When N2 on Se's site in free-standing monolayer 2H-WSe2 is calculated with HSE06 (remark: a charge is only barely stable), the favoured charge state q for EF in the middle of the gap is 0.00 e, the maximum stable defect charge q_max is 1 e and the most negative stable charge state is -1 e.
When Co(iPr-amd)2 adsorbed on Co/Si-terminated CoSi(100) (iPr-amd: N,N'-diisopropylacetamidinate) is calculated with rev-vdW-DF2 (remark: this method missed its lab check on binding energies; close to its periodic image, so may depend on the cell's size), the adsorption free energy in the harmonic approximation at 200 °C and 10 Pa is -2.48 eV, the adsorption free energy in the harmonic approximation at 300 °C and 10 Pa is -2.09 eV and the adsorption free energy in the harmonic approximation at 400 °C and 10 Pa is -1.71 eV.
We ran r²SCAN-D4//ωB97X-D3(BJ) on the gas-phase dissociative electron attachment e⁻ + CF3C≡CF → CF3CC + F⁻ (parent molecule: tetrafluoropropyne) (remark: not checked against measurements) and found that its thermodynamic threshold (T = 0 K) is 2.33 eV.
We ran r²SCAN on Sc,Ta-codoped polar orthorhombic ZrO₂ (Pca2₁) with 12.5% Sc and 12.5% Ta on the cation sites (no applied stress, random alloy modelled by one Zr₂₄Sc₄Ta₄O₆₄ SQS, single-domain, axis convention: 1 the longest axis, 3 parallel to P on the fluorite-referenced branch) (remark: not checked against measurements) and found that its d33 is -1.9 pm/V, its d31 is -6.1 pm/V, its d32 is -2.7 pm/V, its d15 is -5.2 pm/V, its d24 is 8.2 pm/V and its thin-film piezoelectric coefficient d33,f along c, substrate-clamped is -4.17 pm/V.
When Cu in place of one Si atom 4.9 Å below the Ni/Si-terminated NiSi(111) surface (axes b < a < c) is calculated with rev-vdW-DF2, the height h of Cu above the top atoms of the bare surface is -4.87 Å, the Δr(Cu) relative to the lattice site is 0.11 Å, the shortest Cu–Ni distance is 2.44 Å, the shortest Cu–Si distance is 2.53 Å, the atoms-in-molecules (AIM) charge of copper is 0.03 e and the Δr_max (host atoms) is 0.21 Å.
When the coherent twin interface on the (111) plane in cubic Ir (space group Fm-3m, No. 225) (in-plane biaxial strain of +2% (positive = tensile)) is calculated with LDA on r²SCAN geometries (remark: not checked against measurements), the fault energy per unit area is 159 mJ/m².
When Sr-doped monoclinic ZrO₂ (P21/c) with Sr on 3.12% of cation sites and charge-compensating vacancies on 1.56% of O sites (in-plane lattice fixed to the polar phase's (001) plane at -2% biaxial strain, most stable orientation of this phase, one Zr₃₁SrO₆₃ special quasirandom structure) is calculated with PBEsol (remark: not checked against measurements), the average low-frequency dielectric constant at constant strain is 19.7, the static κ normal to the film at fixed strain, long axis out-of-plane, 2-fold axis in-plane is 16.8, the ⟨ε∞⟩ is 5.28, the lowest principal low-frequency permittivity at constant strain, electronic plus ionic is 16.6, the intermediate principal static dielectric constant (strain-clamped) is 20.8 and the highest principal component of the static clamped-strain permittivity is 21.8.
We ran TASK on r²SCAN geometries on InP (F-43m) at a substitutional C doping level of 7.3×10²⁰ cm⁻³ (In-site dopant fraction x = 3.7%) (periodic array of neutral dopants, at the undoped r2SCAN+rVV10 lattice, site symmetry 3m, no spin-orbit coupling) (remark: not checked against measurements; another form is close in energy, and other methods may prefer it) and found that its calculated mean energy of the second-lowest majority-spin impurity band in the gap (above the valence band edge) is 1.65 eV, its calculated bottom of the second-lowest majority-spin impurity band in the gap (above the valence band edge) is 1.09 eV, its calculated top of the second-lowest majority-spin impurity band in the gap (above the valence band edge) is 1.92 eV, its filling of the second-lowest majority-spin impurity band in the gap is 0.0 %, its share on C of the second-lowest majority-spin impurity band in the gap is 10 % and its fraction of the second-lowest majority-spin in-gap impurity band localized on the neighbors of C is 25 %.
We ran LAK on r²SCAN geometries on an O atom (bonded to 4 In; 2.93 Å from the defect) at interstitial H (charge +1; as a hydroxyl; nearest metals In at 2.6 Å, In at 2.6 Å, In at 2.6 Å, In at 3.1 Å and In at 3.5 Å) in glassy In₂O₃ (remark: such values missed their lab check; a learned potential made the glass; the sign means little, as η is near 1) and found that its ¹⁷O quadrupole coupling constant (C_Q) is 1.54 MHz.
When the removal of one surface atom as MoOCl4(g) on Mo(110), with half a layer of O in threefold hollows (2×1), after adsorbing 7.2 Cl per nm² (1.12 nm² cell) is calculated with RPBE//r²SCAN+rVV10 (remark: not checked against measurements; a rebuilt layer, which a real surface needn't reach; an upper bound), the lowest removal energy found among the sites, with any ligands supplied by the surface is 1.41 eV.
We ran r²SCAN on r²SCAN+rVV10 geometries on an unsupported (100) slab of rutile TiO₂ (space group P42/mnm) containing 10 cation layers (clean slab) (remark: not checked against measurements) and found that its γ_surf (mean of both faces) is 0.92 J m⁻² and its magnitude of the vacuum-level offset between the two faces is 0.03 eV.
When a 4-layer stack of H-MoTe2 in AbA BcB CaC BcB stacking (sites labeled bottom to top, uppercase for anions and lowercase for cations) is calculated with rev-vdW-DF2 (remark: not checked against measurements), the difference in mean electrostatic potential at the atomic sites (layer 2 minus layer 1, counted from the bottom) is -47.6 mV, the difference in mean electrostatic potential at the atomic sites (layer 3 minus layer 2, counted from the bottom) is -54.3 mV and the difference in mean electrostatic potential at the atomic sites (layer 4 minus layer 3, counted from the bottom) is 43.2 mV.
We ran HSE06 + Boltzmann transport with a constant mean free path on tetragonal NiPdGe (space group P4/nmm, No. 129) (structure optimized with r2SCAN) (remark: the same calculation in r2SCAN missed its lab check; the mean Hall coefficient's sign depends on the scattering that is assumed) and found that its ordinary RH (B ∥ a, B → 0, 295 K) is -7.76 ×10⁻¹⁰ m³/C, its low-field ordinary Hall coefficient RH at 295 K for B ∥ c is -2.11 ×10⁻¹⁰ m³/C and its orientation-averaged normal Hall coefficient at 295 K (low field, negative for n-type conduction) is -5.88 ×10⁻¹⁰ m³/C.
When the (110) surface of CoSi2 (space group Fm-3m) (fluorite-type structure, 16.9 Å slab, relaxed in the 1×1 cell, cut between atomic planes 1.88 Å apart, with Co and Si outermost on both sides) is calculated with r²SCAN, the E_vac − EF is 4.96 eV. When CoSi2 (Fm-3m) is measured, the work function is 4.4 eV (approximate mid-value of reported values).
We ran rev-vdW-DF2 on the sublimation Ga2(NMe2)4(Me)2(s) → Ga2(NMe2)4(Me)2(g) (molecular crystal, sp. gr. P21/c, Z_prim = 4, one ordered configuration of the disordered crystal) (remark: this method missed its lab check on differences between like compounds; probably too high, as the crystal has no thermal expansion or disorder) and found that its ΔS_subl (T = 298 K, P = 1 bar) is 236 J/(mol K).
When the reaction 3 AlH3(N(CH3)3)(g) + 1/2 [Cu(Me-amd)]2(g) → CuAl2(s) + AlH2(Me-amd)(g) + 3 N(CH3)3(g) + 7/2 H2(g) (Me-amd: N,N'-dimethylacetamidinate) is calculated with rev-vdW-DF2 (remark: this method missed its lab check, putting depositions too far uphill), the electronic reaction energy ΔEr is -1.57 eV, the ΔG_rxn (200 °C, each gas at 1 bar) is -4.25 eV, the ΔG_rxn (300 °C, each gas at 1 bar) is -4.77 eV and the ΔG_rxn (400 °C, each gas at 1 bar) is -5.29 eV.
We ran PBEsol on the band of the O-H stretch of hydrogen-bonded OH bonded to Si (the higher in wavenumber of 2 such; one mode per cell) at the reacting site after the step O-H* + O-Hf(C5H5)(NMe2)2* → (O)2Hf(C5H5)(NMe2)* + HNMe2 (earlier: HfCp(NMe2)3 binds at O-H and loses NMe2 as HNMe2) on amorphous SiO2 with 4.1 OH per nm² (1.5 nm² cell) (remark: not checked against measurements; one small patch, and a learned potential made the glass; the product may have lower forms) and found that its infrared intensity per cell for polarization perpendicular to the surface is 26 km/mol.
When planar-constrained hexagonal h-GaN with 8.33% of the cations replaced by Li and 8.33% by Nb (fully relaxed, single Ga₄₀Li₄Nb₄N₄₈ SQS) is calculated with r²SCAN+rVV10, the effective number of nearest neighbors of Ga is 3.7, the d_mean(Ga), bond length is 1.952 Å, the effective number of nearest neighbors of Li is 3.6, the d_mean(Li), bond length is 2.037 Å, the effective number of nearest neighbors of Nb is 4.1 and the d_mean(Nb), bond length is 1.976 Å.
We ran r²SCAN+rVV10 on rescaled rev-vdW-DF2 geometries on In substituting for one Pd atom in the first layer of the Pd(111) surface (remark: the same calculation in rev-vdW-DF2 missed its lab check on pure metals) and found that its reaction energy of In-for-Pd substitution by InH₃ gas, with 3/2 H₂(g) and solid Pd as by-products is -4.57 eV and its energy change on moving the impurity to this site from an equivalent site 4.5 Å below the surface is -0.34 eV.
We ran ωB97M-V//ωB97X-D3(BJ) on the gas-phase dissociative ionization e⁻ + Sn(OH)(Me-amd) → Sn(OH) + Me-amd⁺ (rearranged) + 2 e⁻ (Me-amd: N,N'-dimethylacetamidinato) (remark: not checked against measurements) and found that its thermodynamic threshold (T = 0 K) is 11.66 eV.
We ran r²SCAN+rVV10 on a shorted capacitor of polar (Pca21) Hf0.5Zr0.5O2 (001) between W(110) electrodes (8 cation planes thick, ordered alloy, bcc W strained to fit the film, abrupt single-domain model, polarization counted from cubic fluorite, with 1 O removed for each outermost cation at its top interface, polarized toward the top interface, planes counted from the interface that the polarization points away from) (remark: not checked against measurements) and found that its average atoms-in-molecules (AIM) charge per cation in cation layer 7 is 2.64 e and its average atoms-in-molecules (AIM) charge per cation in cation layer 8 is 1.89 e.
We ran r²SCAN + Boltzmann transport on tetragonal YPd₂Si₂ (space group I4/mmm, No. 139) (remark: this method missed its lab check) and found that its ρa(673 K), phonon-limited is 49.8 μΩ cm, its ρph along the c axis at 673 K is 21.4 μΩ cm and its orientationally averaged phonon-limited resistivity at 673 K is 34.5 μΩ cm.
When a vacuum-separated HfO₂ (110) slab containing 12 cation planes and constructed from the cubic structure (space group Fm-3m) (adsorbates: none, symmetry: constrained) is calculated with PBEsol on r²SCAN+rVV10 geometries (remark: not checked against measurements), the ΔE_bulk of the parent phase relative to the m-phase (P21/c) is 203.4 meV per cation.
We ran rev-vdW-DF2//r²SCAN+rVV10 on the etch step *Ga + *AsH2 + HCl(g) → *Ga-Cl + AsH3(g) (HCl turning AsH2 into AsH3; once the site has reacted with 1 HCl) on GaAs(110), with one OH on each top Ga and one H on each top As (surface area of 1.35 nm² per cell) (remark: not checked against measurements; a barrierless path may exist; a higher saddle may lie on the way; a lower path may exist; a surface atom is also pulled from its site; the saddle covers only a later part of the step; the saddle covers only part of the step; the surface is metastable, as it has a lower form) and found that its reverse barrier from the adsorbed products is 0.14 eV.
We ran rev-vdW-DF2//r²SCAN+rVV10 on the etch step (*N)2(*NH)Si(OH) + HF(g) → (*N)2SiF(OH)···*NH2 (HF adding across the Si-N back bond (to *NH)) on β-Si3N4(0001) with 6.0 OH and 6.0 NH per nm² (1.50 nm² cell) (remark: not checked against measurements; the surface is metastable, as it has a lower form) and found that its reactant adsorption energy (negative if bound) is -0.54 eV and its product energy minus the sum of the isolated reactant energies is 0.37 eV.
We ran G0W0@r²SCAN + r²SCAN relaxation energies on interstitial boron in rhombohedral YOF (remark: a lower state may be missing; the host's gap may be too narrow; not converged with the cell's size; not checked against measurements) and found that its E(1+/0) - E_VBM is 5.17 eV and its E(2-/3-) - E_VBM is 6.31 eV.
We ran rev-vdW-DF2 on the decomposition of surface-bound CH₂CH to surface-bound C₂H₂ and hydrogen adatom on Ru(10-11) and found that its C–H distance in the transition state, breaking bond is 1.52 Å, its ν‡ (magnitude of the imaginary frequency, fixed slab) is 756 cm^-1, its Bader charge on the adsorbate in the transition state (net) is -0.55 e and its ΔE_ZPE‡ for the forward reaction is -0.12 eV.
When the gas-phase reaction TiCl(NMe2)3 → Ti(NMe2)3 + Cl is calculated with CCSD(T)//PBE0-D3(BJ), the bond dissociation enthalpy, ΔH_298 is 487.9 kJ mol⁻¹.
We ran r²SCAN+rVV10 on tetragonal (P42/nmc) HfO2 with Ce on 12.5% of the cation sites, with the dopants filling adjacent cation planes in turn, normal to the polar phase's c axis (stress-free, Hf28Ce4O64 cell) (remark: this method missed its lab check; the tetragonal cell is distorted, and is tetragonal only on average) and found that its average low-frequency dielectric constant at constant strain is 29.0, its lowest principal low-frequency permittivity at constant strain, electronic plus ionic is 25.4, its intermediate principal static dielectric constant (strain-clamped) is 30.1 and its highest principal component of the static clamped-strain permittivity is 31.4.
We ran HSE06 on a Si dangling bond backed by two O and one Si near the SiO₂/Si(110) interface (1.4 Å into the amorphous SiO2 from interface 1, total charge 0, reaction: Si-H + H′2 → Si-H′ + HH′) (remark: one path at one site in one model; this method missed its lab check) and found that its energy barrier from the initial state to the transition state is 1.99 eV, its energy of the transition state relative to the final state is 2.42 eV and its EFS − EIS is -0.44 eV.
When a vacancy on the silicon sublattice in tetragonal HfSiO₄ (space group I4₁/amd, No. 141) (charge 0, spin 1, about C1 symmetry, nucleus: Hf with 8 O at 2.01 to 2.39 Å, 3.32 Å from the atom with the most spin) is calculated with PBEsol on HSE06 geometries (remark: a lower, rearranged state exists; the state is in doubt), the Voronoi spin population of the atom is 0.012 electrons.
We ran B2GP-PLYP-D3(BJ)//ωB97X-D3(BJ) on ZnH⁻ formation through loss of neutral SH in DEA to gaseous ZnH(SH) (remark: not checked against measurements) and found that its thermodynamic threshold (T = 0 K) is 2.89 eV.